Computed values

According to LDA, an aluminum substitutional on carbon in CO<sub>6</sub>Si<sub>2</sub> [C2, #5] (substituted fraction x = 1/4) has a lattice parameter a of 7.771 angstrom, a cell length b of 4.826 angstrom, a cell parameter along the c axis of 5.088 angstrom, an average distance from the dopant site to its 4 nearest neighbors of 1.708 angstrom and a relative change in mean atomic volume of 6.159 %.

According to r2SCAN, the (11-20) facet of CWZr [P3m1, #156] (6.3 Å thick film) has a density of states N(E) averaged over approximately E<sub>F</sub> ± 0.2 eV of 0.545 states/eV per atom.